Simulation summary

Calculations on HfV2H4 [#88] (r2SCAN structure) with LAK + Boltzmann transport with a constant mean free path (remark: not checked against measurements) yield a transverse orbital magnetoresistance Δρ/ρ (averaged over three axes, with field times mean free path at 100 T nm) of 1.4 %, a transverse orbital magnetoresistance Δρ/ρ (averaged over three axes, with field times mean free path at 1000 T nm) of 40 %, a longitudinal orbital magnetoresistance Δρ/ρ (averaged over three axes, with field times mean free path at 100 T nm) of 0.91 % and a longitudinal orbital magnetoresistance Δρ/ρ (averaged over three axes, with field times mean free path at 1000 T nm) of 18 %.
Calculations on Zr2PbC MAX phase (r2SCAN structure) with r2SCAN with spin–orbit coupling + Boltzmann transport with a constant mean free path (remark: not checked against measurements) yield a transverse orbital magnetoresistance Δρ/ρ (averaged over three axes, with field times mean free path at 100 T nm) of 3.0 %, a transverse orbital magnetoresistance Δρ/ρ (averaged over three axes, with field times mean free path at 1000 T nm) of 88 %, a longitudinal orbital magnetoresistance Δρ/ρ (averaged over three axes, with field times mean free path at 100 T nm) of 0.55 % and a longitudinal orbital magnetoresistance Δρ/ρ (averaged over three axes, with field times mean free path at 1000 T nm) of 11 %.